Simulation summary

- Ag3 Pt1 (space group Pm3̄m, cubic), uniaxial strain ε = +2% along [111]: r²SCAN+SOC density of states within about 0.2 eV of the Fermi level 0.297 states/eV per atom, mean Fermi velocity 9.035 10⁵ m/s, energy relative to the unstrained cell 3.009 meV/atom, uniaxial stress, positive in tension 2.917 GPa
- hR24-WB₃: WC density of states within about 0.2 eV of the Fermi level 0.099 states/eV per atom
- C1 La3 (space group R3̄m, rhombohedral), lattice parameters set to Y₃C values: DFT-HSE06 density of states within about 0.2 eV of the Fermi level 0.838 states/eV per atom, mean Fermi velocity 3.421 10⁵ m/s
- D022 HfAl₃ (space group I4/mmm, tetragonal): DFT (LDA) density of states within about 0.2 eV of the Fermi level 0.325 states/eV per atom, mean Fermi velocity 6.343 10⁵ m/s
- CdRuPdIn (space group F-43m): MS2 density of states within about 0.2 eV of the Fermi level 0.433 states/eV per atom, mean Fermi velocity 5.289 10⁵ m/s
- Ge2Sn5Si (space group Cmm2), -1.5% biaxial strain in the (001) plane: MS2 density of states within about 0.2 eV of the Fermi level 0.074 states/eV per atom
- As1 Ba1 Cu2 P1 (space group I4mm, tetragonal), lattice parameters set to BaRh₂AsP values: SOGGA density of states within about 0.2 eV of the Fermi level 0.497 states/eV per atom
- CoSn2 (space group I4/mcm), -3% uniaxial strain along [110]: LDA+SOC density of states within about 0.2 eV of the Fermi level 0.523 states/eV per atom
- Au1 Pd3 Sn2 (space group P3̄m1, trigonal): HISS density of states within about 0.2 eV of the Fermi level 0.229 states/eV per atom
- As1 Au1 Te4 (space group C2/m, monoclinic), uniaxial strain ∥ [100]: +1.5%, transverse dimensions constant: WC density of states within about 0.2 eV of the Fermi level 0.523 states/eV per atom, energy relative to the unstrained cell 1.836 meV/atom, uniaxial stress, positive in tension 1.393 GPa
- TaPt (space group Pmma): HISS (remark: doubtful: the average over energy may be far from the value at the Fermi level itself, and can even change the other way) density of states within about 0.2 eV of the Fermi level 0.614 states/eV per atom
- Mg2 Pd1 Pt1 Si4 Sr2 (space group C222, orthorhombic): DFT (LDA) density of states within about 0.2 eV of the Fermi level 0.313 states/eV per atom
- Au2 Nb1 (space group I4/mmm, tetragonal): BLYP density of states within about 0.2 eV of the Fermi level 0.917 states/eV per atom, mean Fermi velocity 3.040 10⁵ m/s
- Hf2MoIn (space group P4/mmm), at 4 GPa: DFT-r2SCAN density of states within about 0.2 eV of the Fermi level 0.499 states/eV per atom, mean Fermi velocity 4.543 10⁵ m/s
- Ir2 Mg6 Rh1 (space group P3̄m1, trigonal): DFT-PBEsol density of states within about 0.2 eV of the Fermi level 0.335 states/eV per atom, shear modulus (Hill average) 47.63 GPa, Young's modulus (Hill average) 122.4 GPa, elastic constant C11 181.9 GPa, elastic constant C12 76.98 GPa, elastic constant C13 40.52 GPa
- C1 In1 Ti3 (space group Cmmm, orthorhombic): DFT (LDA) density of states within about 0.2 eV of the Fermi level 0.543 states/eV per atom